Relaxed structures from a DFT study of CH3OH adsorbed on Ru(0001) precovered with 5.9 C2H5 per nm²

They can include metastable forms and reference structures, such as a clean host or a free molecule. Learned potentials proposed many of the starting structures, and made any amorphous part.

A slab (C13H34ORu64), relaxed in rev-vdW-DF2 with the first 32 atoms held:
112
Lattice="10.8425 0 0 -5.4212 9.3898 0 0 0 25" pbc="T T F"
Ru 0 1.565 6
Ru 2.711 1.565 6
Ru 5.421 1.565 6
Ru 8.132 1.565 6
Ru -1.355 3.912 6
Ru 1.355 3.912 6
Ru 4.066 3.912 6
Ru 6.777 3.912 6
Ru -2.711 6.26 6
Ru 0 6.26 6
Ru 2.711 6.26 6
Ru 5.421 6.26 6
Ru -4.066 8.607 6
Ru -1.355 8.607 6
Ru 1.355 8.607 6
Ru 4.066 8.607 6
Ru 1.355 0.783 8.138
Ru 4.066 0.783 8.138
Ru 6.777 0.783 8.138
Ru 9.487 0.783 8.138
Ru 0 3.13 8.138
Ru 2.711 3.13 8.138
Ru 5.421 3.13 8.138
Ru 8.132 3.13 8.138
Ru -1.355 5.477 8.138
Ru 1.355 5.477 8.138
Ru 4.066 5.477 8.138
Ru 6.777 5.477 8.138
Ru -2.711 7.825 8.138
Ru 0 7.825 8.138
Ru 2.711 7.825 8.138
Ru 5.421 7.825 8.138
Ru -2.702 6.276 10.248
Ru 2.722 1.544 10.262
Ru 5.424 1.541 10.265
Ru 0.021 1.56 10.279
Ru 8.134 1.582 10.257
Ru -1.341 3.913 10.274
Ru 1.366 3.911 10.261
Ru 4.056 3.934 10.259
Ru 6.789 3.922 10.262
Ru 0.015 6.244 10.271
Ru 2.714 6.247 10.267
Ru 5.408 6.257 10.279
Ru -4.048 8.613 10.273
Ru -1.368 8.612 10.252
Ru 1.358 8.619 10.267
Ru 4.07 8.61 10.281
Ru 6.8 0.814 12.338
Ru 9.481 0.818 12.309
Ru 2.708 3.13 12.32
Ru 5.407 3.115 12.282
Ru 8.128 3.075 12.348
Ru 0.016 3.154 12.322
Ru -1.367 5.477 12.335
Ru 6.794 5.505 12.307
Ru 0.005 7.825 12.309
Ru 2.712 7.811 12.316
Ru 5.426 7.824 12.316
Ru 1.32 0.799 12.406
Ru 4.058 0.857 12.37
Ru 4.102 5.509 12.4
Ru 1.34 5.563 12.378
Ru -2.7 7.788 12.377
C 4.152 2.165 14.081
H 5.029 2.925 14.143
C -2.635 6.431 14.082
C 1.214 6.892 14.095
C 7.983 1.883 14.164
H 3.255 2.864 14.242
H -1.777 5.635 14.171
H 7.291 5.757 14.239
H 0.364 7.695 14.173
H 7.133 1.106 14.264
H 2.12 7.554 14.298
H 8.883 1.248 14.394
C 0.804 0.935 14.508
H -0.101 2.967 14.519
C 4.474 5.558 14.532
H 5.515 7.491 14.593
H -0.075 0.296 14.701
H 5.33 4.891 14.731
H 1.653 0.425 14.992
H 3.6 5.074 14.996
C 0.579 2.31 15.127
C 4.752 6.912 15.169
H 3.858 7.548 15.238
H 1.511 2.876 15.256
H 6.88 3.433 15.257
H 0.051 5.511 15.325
H 5.237 0.803 15.399
C 4.313 1.401 15.407
C 7.785 2.818 15.371
C 1.002 6.061 15.373
C -2.491 7.184 15.417
H -1.557 7.763 15.431
H 8.638 3.507 15.469
H 1.801 5.321 15.503
H 3.471 0.716 15.571
H -3.324 7.884 15.564
H 0.084 2.251 16.117
H 5.174 6.817 16.19
H 4.362 2.096 16.266
H 7.691 2.242 16.308
H -2.48 6.486 16.276
H 0.993 6.707 16.269
H 9.536 0.188 16.759
O 2.133 9.102 16.782
H 1.433 8.889 17.421
C 3.35 9.317 17.503
H 3.68 8.408 18.034
H 8.683 0.759 18.223

A slab (C13H34ORu64), relaxed in rev-vdW-DF2 with the first 32 atoms held:
112
Lattice="10.8425 0 0 -5.4212 9.3898 0 0 0 25" pbc="T T F"
Ru 0 1.565 6
Ru 2.711 1.565 6
Ru 5.421 1.565 6
Ru 8.132 1.565 6
Ru -1.355 3.912 6
Ru 1.355 3.912 6
Ru 4.066 3.912 6
Ru 6.777 3.912 6
Ru -2.711 6.26 6
Ru 0 6.26 6
Ru 2.711 6.26 6
Ru 5.421 6.26 6
Ru -4.066 8.607 6
Ru -1.355 8.607 6
Ru 1.355 8.607 6
Ru 4.066 8.607 6
Ru 1.355 0.783 8.138
Ru 4.066 0.783 8.138
Ru 6.777 0.783 8.138
Ru 9.487 0.783 8.138
Ru 0 3.13 8.138
Ru 2.711 3.13 8.138
Ru 5.421 3.13 8.138
Ru 8.132 3.13 8.138
Ru -1.355 5.477 8.138
Ru 1.355 5.477 8.138
Ru 4.066 5.477 8.138
Ru 6.777 5.477 8.138
Ru -2.711 7.825 8.138
Ru 0 7.825 8.138
Ru 2.711 7.825 8.138
Ru 5.421 7.825 8.138
Ru -2.702 6.276 10.249
Ru 2.722 1.544 10.264
Ru 5.423 1.543 10.265
Ru 0.021 1.56 10.28
Ru 8.134 1.583 10.253
Ru -1.341 3.912 10.277
Ru 1.367 3.911 10.263
Ru 4.057 3.933 10.26
Ru 6.789 3.922 10.263
Ru 0.015 6.242 10.271
Ru 2.714 6.245 10.269
Ru 5.41 6.256 10.279
Ru -4.048 8.614 10.273
Ru -1.368 8.612 10.252
Ru 1.357 8.618 10.264
Ru 4.07 8.61 10.28
Ru 6.797 0.811 12.332
Ru 9.479 0.819 12.309
Ru 2.711 3.131 12.322
Ru 5.407 3.114 12.288
Ru 0.017 3.153 12.326
Ru -1.369 5.479 12.336
Ru 6.796 5.503 12.31
Ru 0.003 7.825 12.305
Ru 2.711 7.812 12.31
Ru 5.428 7.827 12.314
Ru 1.323 0.803 12.405
Ru 4.058 0.859 12.369
Ru 8.127 3.074 12.351
Ru 4.101 5.516 12.398
Ru 1.339 5.565 12.381
Ru -2.7 7.788 12.376
C 8.011 1.837 14.14
C 4.17 2.162 14.088
C -2.636 6.432 14.084
C 1.205 6.887 14.101
H 7.153 1.059 14.233
H 5.049 2.925 14.152
H -1.776 5.639 14.176
H 7.292 5.754 14.244
H 0.36 7.698 14.164
H 8.917 1.189 14.34
H 3.276 2.855 14.268
H 2.122 7.542 14.282
C 0.834 0.972 14.509
H -0.102 2.998 14.475
C 4.462 5.622 14.534
H 5.537 7.54 14.54
H -0.025 0.319 14.734
H 5.306 4.937 14.728
H 1.704 0.499 14.989
H 3.562 5.17 14.985
C 0.586 2.355 15.097
C 4.768 6.987 15.138
H 1.507 2.938 15.228
H 3.888 7.642 15.198
H 5.25 0.733 15.336
H 6.878 3.265 15.35
C 4.35 1.364 15.394
C 7.831 2.718 15.389
H 0.033 5.546 15.364
C 0.985 6.095 15.402
C -2.492 7.201 15.409
H -1.561 7.783 15.415
H 8.64 3.46 15.462
H 3.494 0.699 15.565
H 1.778 5.354 15.562
H -3.325 7.901 15.551
H 0.078 2.306 16.081
H 5.204 6.931 16.156
H 4.45 2.035 16.264
H 7.835 2.117 16.317
H -2.474 6.515 16.277
H 0.964 6.762 16.284
H 4.639 4.643 16.638
H 6.862 4.808 17.334
O 4.863 4.152 17.451
C 6.011 4.76 18.037
H 5.799 5.779 18.406
H 6.305 4.136 18.891

A slab (C13H34ORu64), relaxed in rev-vdW-DF2 with the first 32 atoms held:
112
Lattice="10.8425 0 0 -5.4212 9.3898 0 0 0 25" pbc="T T F"
Ru 0 1.565 6
Ru 2.711 1.565 6
Ru 5.421 1.565 6
Ru 8.132 1.565 6
Ru -1.355 3.912 6
Ru 1.355 3.912 6
Ru 4.066 3.912 6
Ru 6.777 3.912 6
Ru -2.711 6.26 6
Ru 0 6.26 6
Ru 2.711 6.26 6
Ru 5.421 6.26 6
Ru -4.066 8.607 6
Ru -1.355 8.607 6
Ru 1.355 8.607 6
Ru 4.066 8.607 6
Ru 1.355 0.783 8.138
Ru 4.066 0.783 8.138
Ru 6.777 0.783 8.138
Ru 9.487 0.783 8.138
Ru 0 3.13 8.138
Ru 2.711 3.13 8.138
Ru 5.421 3.13 8.138
Ru 8.132 3.13 8.138
Ru -1.355 5.477 8.138
Ru 1.355 5.477 8.138
Ru 4.066 5.477 8.138
Ru 6.777 5.477 8.138
Ru -2.711 7.825 8.138
Ru 0 7.825 8.138
Ru 2.711 7.825 8.138
Ru 5.421 7.825 8.138
Ru -1.348 8.622 10.245
Ru -0.004 1.565 10.279
Ru 2.73 1.571 10.272
Ru 5.412 1.569 10.252
Ru 8.134 1.581 10.281
Ru -1.348 3.925 10.282
Ru 1.378 3.91 10.267
Ru 4.081 3.893 10.251
Ru 6.781 3.891 10.266
Ru -2.696 6.263 10.274
Ru 0.01 6.259 10.274
Ru 2.717 6.26 10.255
Ru 5.409 6.28 10.257
Ru -4.077 8.6 10.272
Ru 1.369 8.594 10.272
Ru 4.066 8.593 10.267
Ru 1.359 0.766 12.303
Ru 6.777 0.781 12.318
Ru 9.481 0.771 12.319
Ru 0.043 3.146 12.318
Ru 8.152 3.163 12.349
Ru 1.365 5.501 12.318
Ru 4.056 5.474 12.318
Ru 6.754 5.469 12.283
Ru -0.02 7.83 12.334
Ru -2.695 7.851 12.309
Ru 4.075 0.753 12.372
Ru 2.668 3.144 12.385
Ru 5.396 3.206 12.366
Ru -1.377 5.424 12.377
Ru 2.689 7.908 12.374
Ru 5.443 7.863 12.383
C 5.389 4.541 14.068
C -1.3 8.795 14.074
C 2.544 9.206 14.105
H 7.138 0.645 14.18
H 4.51 5.29 14.198
H 6.285 5.254 14.184
H -0.453 7.992 14.174
H -2.228 8.131 14.226
H 8.889 0.447 14.313
H 0.646 2.862 14.337
C 1.694 3.297 14.315
H 8.259 3.759 14.312
C -1.756 4.558 14.34
H 1.475 0.479 14.477
H 1.245 5.484 14.472
C 5.744 7.989 14.512
H -0.85 4.006 14.633
H 6.54 7.266 14.744
H 2.244 2.534 14.895
H 4.829 7.599 14.982
C 1.691 4.632 15.055
C -4.724 9.342 15.094
H -0.158 0.635 15.188
H 2.706 4.947 15.33
H -2.983 6.125 15.299
C 4.257 0.17 15.403
H 5.213 0.71 15.439
H 4.481 3.119 15.449
H 6.254 3.071 15.441
C 5.383 3.742 15.383
H 1.297 7.925 15.358
C 2.294 8.387 15.386
H 3.453 0.91 15.516
C -2.099 5.506 15.495
H 3.022 7.573 15.492
H -1.253 6.19 15.671
H 8.985 2.637 15.76
H 1.083 4.596 15.982
H -4.257 9.256 16.097
H 5.411 4.412 16.262
H -1.21 8.877 16.271
H 2.365 9.033 16.278
H -2.285 4.958 16.438
O 8.958 2.008 16.506
H 0.141 2.36 16.969
C -0.862 2.376 17.432
H -1.038 3.375 17.868
H -0.882 1.633 18.239

A slab (C13H34ORu64), relaxed in rev-vdW-DF2 with the first 32 atoms held:
112
Lattice="10.8425 0 0 -5.4212 9.3898 0 0 0 25" pbc="T T F"
Ru 0 1.565 6
Ru 2.711 1.565 6
Ru 5.421 1.565 6
Ru 8.132 1.565 6
Ru -1.355 3.912 6
Ru 1.355 3.912 6
Ru 4.066 3.912 6
Ru 6.777 3.912 6
Ru -2.711 6.26 6
Ru 0 6.26 6
Ru 2.711 6.26 6
Ru 5.421 6.26 6
Ru -4.066 8.607 6
Ru -1.355 8.607 6
Ru 1.355 8.607 6
Ru 4.066 8.607 6
Ru 1.355 0.783 8.138
Ru 4.066 0.783 8.138
Ru 6.777 0.783 8.138
Ru 9.487 0.783 8.138
Ru 0 3.13 8.138
Ru 2.711 3.13 8.138
Ru 5.421 3.13 8.138
Ru 8.132 3.13 8.138
Ru -1.355 5.477 8.138
Ru 1.355 5.477 8.138
Ru 4.066 5.477 8.138
Ru 6.777 5.477 8.138
Ru -2.711 7.825 8.138
Ru 0 7.825 8.138
Ru 2.711 7.825 8.138
Ru 5.421 7.825 8.138
Ru 8.134 1.585 10.242
Ru -2.696 6.239 10.248
Ru -4.059 8.608 10.249
Ru 2.715 1.547 10.263
Ru 0.014 1.554 10.264
Ru 5.412 1.561 10.271
Ru -1.356 3.923 10.256
Ru 1.361 3.924 10.274
Ru 4.061 3.916 10.275
Ru 6.793 3.924 10.263
Ru 0.013 6.241 10.286
Ru 2.713 6.271 10.292
Ru 5.438 6.255 10.263
Ru -1.358 8.622 10.256
Ru 1.366 8.607 10.291
Ru 4.064 8.598 10.286
Ru 6.793 0.82 12.307
Ru 9.468 0.802 12.306
Ru 0.001 3.122 12.314
Ru 2.724 3.116 12.295
Ru 5.419 3.125 12.296
Ru 4.107 5.504 12.335
Ru -2.714 7.821 12.304
Ru -0.007 7.813 12.306
Ru 5.439 7.855 12.311
Ru 4.084 0.818 12.374
Ru 1.332 0.853 12.358
Ru 8.14 3.126 12.363
Ru 1.384 5.476 12.366
Ru 6.728 5.478 12.381
Ru -1.392 5.553 12.384
Ru 2.694 7.845 12.406
C 8.182 1.861 14.089
C -1.488 6.876 14.093
H -2.316 7.713 14.121
H 9.052 1.104 14.168
H 7.271 1.177 14.219
C 1.122 1.989 14.162
H 0.29 2.809 14.19
H -0.55 7.513 14.237
H 4.544 5.378 14.254
C 5.668 5.646 14.261
H 2.049 2.583 14.373
H 5.586 7.877 14.42
C 4.311 0.924 14.513
H 5.555 2.734 14.54
H 0.327 4.816 14.557
C 2.812 7.906 14.599
O 1.17 5.311 14.664
H 5.065 0.167 14.764
H 3.174 6.888 14.791
H 3.664 8.57 14.793
H 3.364 0.575 14.948
H 6.05 4.806 14.868
C 5.817 6.959 15.022
C 4.719 2.261 15.113
H 3.9 2.994 15.123
H -0.176 0.675 15.343
C 0.81 1.155 15.416
C 8.289 2.61 15.428
H -2.573 5.535 15.438
H -3.999 7.101 15.374
H -1.607 3.167 15.477
H 7.474 3.337 15.545
C -1.72 6.222 15.471
H 0.854 7.582 15.543
H 1.549 0.353 15.552
C 1.736 8.229 15.628
H 1.391 9.271 15.583
H 2.946 5.003 15.666
C 1.87 4.884 15.845
H -0.845 5.65 15.803
H 5.14 7.026 15.894
H 1.661 3.831 16.075
H 5.097 2.168 16.152
H 0.813 1.77 16.337
H 8.252 1.914 16.287
H -1.906 6.984 16.251
H 2.144 8.087 16.65
H 1.573 5.517 16.696
